DFT results

crystal & case & theory & remark & result \\
\hline
hydroxylated monoclinic HfO2(-111), with 2.3 terminal OH and 2.3 bridging OH per nm² & F atom (bonded to Si) of intact adsorbed SiF2, coverage 0.76 per nm² & PBEsol ΔSCF on r2SCAN+rVV10 geometries & not checked against measurements & F 1s core-level shift (CLS) from the line of F bound to Si in gas-phase SiF2 -2.15 eV \\
α-cristobalite SiO2(101) surface with 4.9 single silanol groups per nm² & band of the Si-O stretch of O bonded to Al and Si (mixed with the Al-O stretch of O bonded to Al and Si; one mode per cell) at the reacting site after the step O-SiMe3* + AlMe3 → O-AlMe2* + SiMe4 (earlier: SiMe3(NMe2) binds at O-H and loses NMe2 as HNMe2), cell covering 1.6 square nanometres & r2SCAN+rVV10 & the product may have lower forms & ⟨d⟩ of the stretching bonds 1.589 Å; Cartesian force constant of the bonded pair projected onto the bond axis 31.6 eV/Å²; contrib. of named motion to band 76 % \\
reaction cyclo[C(CH3)(Si)CHCHCHCH]* → (MeCp)* + Si* on Si-terminated HfSi(210) (axes b < c < a) & - & RPBE//rev-vdW-DF2 & not checked against measurements & ΔEr (each adsorbed species calculated separately) -0.86 eV \\
additional O atom in a-Mo36Si18N46 & average over simulation cells, without tunneling correction & r2SCAN + harmonic transition-state theory & not checked against measurements; the glass itself settled at a saddle, which makes this unsure; a most stable site has a host atom moved to another place, and a lower one may have been missed; for H in metallic glasses such barriers are mostly above the measured ones; a learned potential made the glass; may be off by several orders of magnitude & log10 of the diffusion coefficient in m²/s at 25 °C -59.0; log10 of the diffusion coefficient in m²/s at 100 °C -48.5; log10 of the diffusion coefficient in m²/s at 400 °C -29.9 \\
magnesium-doped SiGe (F-43m) with a dopant concentration of 7.3×10²⁰ atoms/cm³ (3.12% of the germanium replaced) & long-range-ordered alloy, regularly spaced neutral dopants, constrained to the pristine r2SCAN cell, no SO coupling & r2SCAN & not checked against measurements; its carriers are neither clearly free nor bound & M_tot per dopant 1.16 μB; Mg local moment 0.03 μB; spin moment on the atoms adjacent to Mg 0.22 μB \\
HCOOH* → HCOO* + H* on Mo(110) precovered with 2.7 N(CH3)2/nm² & 1.12 nm² of surface per periodic cell & harmonic transition-state theory on RPBE//rev-vdW-DF2 & - & log10 of the rate constant of the forward reaction in s⁻¹ at 200 °C 10.9; log10 of the rate constant of the forward reaction in s⁻¹ at 300 °C 11.3; log10 of the rate constant of the forward reaction in s⁻¹ at 400 °C 11.6; log10 of the reverse rate constant in s⁻¹ at 300 °C, per site at unit coverages -2.0 \\
interstitial O near the interface of HfO2/SiO2 on Si0.5Ge0.5(001) strained to Si & 0.1 Å into the amorphous SiO2 from interface 1, the upper (001) face of Si0.5Ge0.5 against SiO2, bonded to 2 Si at charge 0, bonded to 2 Si at charge -2, Fermi level at the VBM of Si0.5Ge0.5, against O2 molecules & HSE06 & one site in one model; the defect moves or rebonds away from this site; not checked against measurements & formation energy, charge state -2 -1.04 eV \\
beta-Si3N4 & sulfur dopant on a nitrogen site (S_N), isotropic average, 1 × 10²⁰ cm⁻³ defects of charge -1 at the N(2c) site on the C3 axis, excluding scattering by free carriers & r2SCAN + T-matrix and Boltzmann transport & this method missed its lab check on dopants that give free carriers; the defect's scattering is probably a little low; this method makes the pure crystal's conductivity far too high & 300 K thermal resistivity rise due to defects 4.8 m K/kW \\
gas-phase silylation Ir(cod)Cp + SiH4 → Ir(SiH3)(cod) + CpH & cod: 1,5-cyclooctadiene & PW6B95-D3(BJ)//ωB97X-D3(BJ) & not checked against measurements; a lower saddle may exist & TS enthalpy at 298 K relative to separated reactants (singlet pathway, step 2 of 2) 125.4 kJ/mol \\
trigonal LiNbO3 & platinum dopant on a lithium site (Pt_Li) & DD-RSH-CAM & spin-orbit coupling matters here, and is left out; less sure for a partly filled d or f shell & (+4/+3) CTL above the VBM 1.57 eV; (+4/+3) CTL below the CBM 4.62 eV; (+3/+1) CTL above the VBM 3.94 eV; (+3/+1) CTL below the CBM 2.26 eV; (+1/-1) CTL above the VBM 4.31 eV; (+1/-1) CTL below the CBM 1.89 eV \\
Al(C2H5)3 on Al-terminated Al3Ti(110) with a preadsorbed C2H5 density of 5.0 × 10¹⁴ cm⁻² & 1.4 nm² of surface per periodic cell & optB88-vdW//rev-vdW-DF2 & the same calculation in rev-vdW-DF2 missed its lab check on clean surfaces; it may split as it lands & E_ads (negative if bound) -0.79 eV \\
reaction Si(SiH3)(OH)2-SiH3 + H2O (Si-Si cleavage, aqueous, Si cluster model) & 1 further explicit water, in pure water, associative path & LC-ωPBE-D3(BJ)/SMD//B3LYP-D4 & this method missed its lab check; the change with temperature is unreliable & log10 of the pseudo-first-order Eyring rate constant per bond in s⁻¹ at 80 °C in pure water -6.9; log10 of the pseudo-first-order Eyring rate constant per bond in s⁻¹ at 160 °C in pure water -4.5 \\